With r2SCAN, quasi-harmonic to first order, we obtain for WBeB (space group P63/mmc) a r²SCAN orientation-averaged coefficient of linear thermal expansion at 300 K of 6.0 ×10⁻⁶ K⁻¹, a r²SCAN mean coefficient of linear thermal expansion (CLTE) between 300 and 1000 K of 7.7 ×10⁻⁶ K⁻¹, an average Grüneisen parameter at 300 K (r2SCAN) of 1.71 and a (∂P/∂T)_V at 300 K (r2SCAN) of 5.05 MPa/K.

With r2SCAN, quasi-harmonic to first order, we obtain for rhombohedral La₃Th₃PaO₁₃ (space group R3, No. 146) a r²SCAN orientation-averaged coefficient of linear thermal expansion at 300 K of 8.6 ×10⁻⁶ K⁻¹, a r²SCAN mean coefficient of linear thermal expansion (CLTE) between 300 and 1000 K of 9.5 ×10⁻⁶ K⁻¹, an average Grüneisen parameter at 300 K (r2SCAN) of 1.88 and a (∂P/∂T)_V at 300 K (r2SCAN) of 4.16 MPa/K.

Calculations on pyrite-type SiN₂ with r2SCAN, quasi-harmonic to first order yield a r²SCAN orientation-averaged coefficient of linear thermal expansion at 300 K of 3.2 ×10⁻⁶ K⁻¹, a r²SCAN mean coefficient of linear thermal expansion (CLTE) between 300 and 1000 K of 5.2 ×10⁻⁶ K⁻¹, an average Grüneisen parameter at 300 K (r2SCAN) of 1.21 and a (∂P/∂T)_V at 300 K (r2SCAN) of 3.22 MPa/K.

With r2SCAN, quasi-harmonic to first order, we obtain for ThScAu2InSn (space group P-4m2) a r²SCAN orientation-averaged coefficient of linear thermal expansion at 300 K of 10.0 ×10⁻⁶ K⁻¹, a r²SCAN mean coefficient of linear thermal expansion (CLTE) between 300 and 1000 K of 10.3 ×10⁻⁶ K⁻¹, an average Grüneisen parameter at 300 K (r2SCAN) of 1.77 and a (∂P/∂T)_V at 300 K (r2SCAN) of 2.83 MPa/K.